At the DFT-LDA level, the neutral K vacancy (V_K) (6-fold site) in potassium hexachlorocadmate [R3̄c, rhombohedral] (supercell size: 44 atoms, reference: pure elements) (remark: doubtful: it includes the strain energy of another functional's geometry) shows an E_form of 5.45 eV.
According to HSE06 hybrid DFT, a Hg dopant on a Ga site (Hg_Ga) (5-fold site) in Al₄Ca₂CuGa₃ [C222, orthorhombic] (1-in-9 replacement) has a substitution energy of 0.07 eV.
At the DFT (PBEsol) level, the neutral Pd vacancy (V_Pd) in CuPdSc [Cmcm, orthorhombic] (supercell size: 36 atoms, reference: pure elements) shows an E_form of 2.25 eV.
At the HSE06 hybrid DFT level, the (110) surface of HfN₅Ti₂V₂ [I4/mmm, tetragonal] (d_slab = 6.3 Å) shows a calculated bandgap energy of 0.00 eV.